We ran HISS on In_i near the a-Al$_{2}$O$_{3}$/a-InGaZn$_{4}$O$_{7}$ interface (depth 1.6 Å in amorphous InGaZn$_{4}$O$_{7}$ measured from interface 2, bonds to 5 O in the +3 charge state and to 4 O and 1 Zn in the +1 state) (remark: one site in one model; a metastable level in HSE06; the glass itself may hold the carrier; includes a wider rearrangement of the stack; the defect moves or rebonds away from this site; not converged with the cell's size; its depth differs with its charge; the same calculation in HSE06 missed its lab check) and found that its transition level above valence band of amorphous InGaZn4O7 (+3/+2) is 3.33 eV.
When a regular O atom (as a self-trapping site) near the interface of amorphous HfO2 on amorphous InGaZn4O7 (within a-HfO$_{2}$, 3.6 Å beyond interface 2, first shell of 3 Hf) is calculated with r2SCAN (remark: one site in one model; the glass itself may hold the carrier; the same calculation in HSE06 missed its lab check), the transition level above valence band of amorphous InGaZn4O7 (+1/0) is 0.18 eV.